Computed values

[DFT-r2SCAN] L10 AuCu in No. 123, (1 0 1) facet, thickness t = 6.6 Å: work function = 4.93 eV
[r2SCAN+rVV10] Cs3F2Cl in No. 164, (10-10) facet, thickness t = 3.8 Å: computed band gap = 4.60 eV
[optPBE-vdW] NiAuSnBi in No. 156, (11-20) facet, thickness t = 8.4 Å (remark: doubtful: it includes the strain energy of another functional's geometry): surface energy = 0.77 J/m²
[MGGAC] SrTiO3 in R-3c, Ba substituting for Sr, 1 in 8: computed widest gap near the Fermi level = 2.592 eV, computed gap between filled and empty levels = 2.592 eV; vs experimental value: undoped SrTiO3 (perovskite, Pm-3m): band gap 3.27 eV
[r2SCAN+SOC] MgTiPt6 in No. 123, Nb-on-Ti substitution, 1-in-4 replacement: substitution energy = 0.69 eV
[r2SCAN+D3(BJ)] TaSn2Se6 in C2/m: formation energy = -0.56 eV per atom
[WC] trizinc diantimonide in No. 2: density of states within about 0.2 eV of the Fermi level = 0.036 states/eV per atom
[DFT-PBEsol] L12 titanium trialuminide in No. 221, Pb-on-Al substitution, 1-in-24 replacement (remark: doubtful): substitution energy = 1.96 eV
[BLYP] TaOsSb, (110) film, about 13 Å thick (on the ordered crystal's own axes), with As for the outermost Sb: work function = 3.64 eV
[DFT (LDA)] ZrTi2SnSe8, sheet: work function = 5.94 eV
[DFT-PBEsol] CrPd8 in No. 139, (1 1 0) facet, thickness t = 11.6 Å (remark: not the ground state): computed band gap = 0.00 eV
[DFT-r2SCAN] Hf4Ni4Bi3Sb in No. 42 (remark: doubtful: the average over energy may be far from the value at the Fermi level itself, and can even change the other way): density of states within about 0.4 eV of the Fermi level = 0.544 states/eV per atom